According to r²SCAN, a (110) slab of tetragonal Nb<sub>5</sub>Ta<sub>3</sub> (P4/mmm, #123) (11.6 Å thick) has a DOS within ~0.2 eV of E<sub>F</sub> of 1.349 states/eV per atom.
According to GGA-PBEsol, a (100) slab of tetragonal CoRuSc<sub>6</sub> (I4/mmm, #139) (6.7 Å thick) has a magnetic moment of 0.06 μB/atom.
According to GGA-PBEsol, rubidium replacing cesium (Rb<sub>Cs</sub>) in monoclinic CsKSnZn (P2<sub>1</sub>/m, #11) (substitution level 1/8) has an a-axis length of 6.500 Å, a lattice constant b of 6.397 Å, a lattice parameter c of 7.634 Å, a ⟨d<sub>NN</sub>⟩ (dopant site, 14-fold coordination) of 3.991 Å and a change in cell volume per atom of -0.409 %.
At the r2SCAN+rVV10 level, cubic Ru<sub>4</sub>Sn<sub>4</sub>Sr<sub>3</sub> (I-43m, #217) shows a DOS within ~0.4 eV of E<sub>F</sub> of 0.647 states/eV per atom.
According to GGA-PBEsol, Co3Ni5 (Cmmm) has a DOS within ~0.4 eV of E<sub>F</sub> of 1.236 states/eV per atom, a spin polarisation near the Fermi level of -69.47 %, a polycrystalline shear modulus in the Voigt-Reuss-Hill approximation of 119.8 GPa, a VRH Young's modulus of 307.3 GPa, a largest atomic spin magnetic moment of 1.699 μB and an isotropic Poisson ratio (VRH) of 0.283.
At the rMS-RPBEl level, platinum replacing iridium (Pt<sub>Ir</sub>) in rhombohedral BaGa<sub>4</sub>Ir<sub>2</sub>Rh (R-3m, #166) (substitution level 1/8) shows a DOS within ~0.4 eV of E<sub>F</sub> of 0.411 states/eV per atom.
At the HSE06 level, a (010) slab of orthorhombic PtY<sub>6</sub>Zn<sub>5</sub> (Cmmm, #65) (22.3 Å thick) shows a work function Φ of 3.56 eV.
According to r²SCAN, the (010) surface of YB2C (Pbam) (3.4 Å film) has a ⟨d<sub>NN</sub>⟩ of 1.764 Å, a geometric slab thickness excluding atomic radii of 2.165 Å and a shortest interatomic distance of 1.492 Å.